First-principles data

| compound | case | method | result |
|---|---|---|---|
| gaseous Cu(C13H25N2)(C8H18Si2) (C13H25N2 has SMILES CC(=CC(C)=NCC(C)C)[N-]CC(C)C, C8H18Si2 has SMILES C[Si](C)(C)C#C[Si](C)(C)C) | from the crystal with space group P-1, 2 formula units per primitive cell | rev-vdW-DF2 | permanent electric dipole moment (μ) 0.70 D; lowest harmonic vibrational frequency 4 1/cm; mean distance between bonded copper and carbon atoms 1.960 angstrom; mean distance between bonded copper and nitrogen atoms 1.939 angstrom |
| Rh + Ba system (two neutral atoms in free space) | lowest electronic state found, positive if the Ba end is positive | scalar-relativistic r2SCAN | dipole at 0.8 Å internuclear separation 1.35 D; dipole at 0.9 Å internuclear separation -1.87 D; dipole at 1 Å internuclear separation 0.70 D; dipole at 1.1 Å internuclear separation 2.30 D; dipole at 1.2 Å internuclear separation 3.46 D; dipole at 1.3 Å internuclear separation 4.23 D |
| gaseous ZnMe(NSi2H6) | NSi2H6: disilylamido | PBE0-D3(BJ) | magnitude of the dipole moment 1.73 D; energy of the highest occupied molecular orbital -7.31 eV; calculated E_LUMO − E_HOMO 6.55 eV; ZPVE 240.5 kJ mol⁻¹; S⦵(298 K) 415 J/(mol K); ω of the strongest IR band (harmonic) 951 1/cm |
| an isolated pair of neutral P and Hg atoms | lowest electronic state found, positive if the Hg end is positive | scalar-relativistic r2SCAN | dipole at 1.2 Å internuclear separation 0.88 D; dipole at 1.3 Å internuclear separation 1.17 D; dipole at 1.4 Å internuclear separation 1.44 D; dipole at 1.5 Å internuclear separation 1.71 D; dipole at 1.6 Å internuclear separation 1.97 D; dipole at 1.8 Å internuclear separation 2.42 D |